DFT results

1. Ac2SnO (Cmcm): r2SCAN net spin moment 0.00 μ_B/atom
2. Al2Cr4O9 (aluminum chromium oxide) (P-3c1, No. 165): HSE06 largest atomic magnetic moment 2.42 Bohr magnetons, J_s 0.00 T, lowest energy among non-FM spin configurations, referenced to FM -60 meV per magnetic atom
3. PtSbI (P42/mmc, No. 131): r2SCAN+rVV10 calculated density 8.31 g cm⁻³, atomisation energy per atom 3.83 eV atom⁻¹, electronic density of states at the Fermi level N(E_F) 0.198 per eV per atom
4. Sn14Te13S (R3, No. 146): HSEsol calculated density 6.42 g cm⁻³, energy relative to the most stable decomposition products 15 meV per atom
5. V3O5 (vanadium oxide) (Cmcm, No. 63), (100) slab: r2SCAN+rVV10 E_surf 1.20 J m⁻²
6. CaCd2Si2I6F8 (P-3, No. 147): HSE06 theoretical electronic band gap 3.79 eV
7. Tl3CdCl5 (thallium cadmium chloride) (C2/m, No. 12), (11-1) slab: r2SCAN+rVV10 E_surf 0.33 J m⁻²
8. W2Se3S (Cmce, No. 64): r2SCAN calculated density 8.34 g cm⁻³, energy relative to the most stable decomposition products 0 meV per atom, atomisation energy per atom 5.10 eV atom⁻¹
9. Ba23PbMo8O48 (barium lead molybdenum oxide) (P-1, No. 2): r2SCANh formation enthalpy -2.73 eV atom⁻¹
10. ZnAl2Se4 (zinc aluminum selenide) (I-4, No. 82), (103) slab: r2SCAN+rVV10 E_surf 0.77 J m⁻²
11. Y2HfN2 (yttrium hafnium nitride) (P63/mmc, No. 194): r2SCAN formation enthalpy -1.45 eV atom⁻¹
12. Cr4AlB4 (chromium aluminum boride) (Immm, No. 71): r2SCAN calculated density 5.80 g cm⁻³, energy relative to the most stable decomposition products -10 meV per atom, atomisation energy per atom 5.12 eV atom⁻¹, electronic density of states at the Fermi level N(E_F) 0.32 per eV per atom
13. ZrGe (zirconium germanide) (Cmcm, No. 63), (101) slab: r2SCAN+rVV10 work function Φ 4.20 eV
14. CrVO3 (chromium vanadium oxide) (R3c, No. 161): HSE06 largest atomic magnetic moment 2.41 Bohr magnetons, J_s 0.00 T, lowest energy among non-FM spin configurations, referenced to FM -37 meV per magnetic atom
15. ZnBeO2 (zinc beryllium oxide) (I-42d, No. 122): HSE06 net spin moment 0.00 μ_B/atom
16. Ho2Sc3Se6 (holmium scandium selenide) (C2/m, No. 12): r2SCAN calculated density 6.11 g cm⁻³, energy relative to the most stable decomposition products 0 meV per atom, electronic density of states at the Fermi level N(E_F) 0.45 per eV per atom